Calculated properties

| compound | symmetry | theory | remark | result |
|---|---|---|---|---|
| LiAg3Cd2Ge2Se6Te2 | P1 | r²SCAN | - | electron effective mass m* 0.09 m_0 |
| Ba2MgAgAl4 | C2/m | AM05 | doubtful: it includes the strain energy of another functional's geometry | formation energy from the elements -0.1 eV/atom |